First-principles data

Pt2 Si3 (No. 194), (0001) slab, 18.2 Å film
functional: MACE-MPA-0 (machine-learned potential)
surface energy: 1.31 J m-2

tritantalum pentanitride (No. 63), (001) slab, 15.5 Å film
functional: r²SCAN
theoretical electronic band gap: 1.55 eV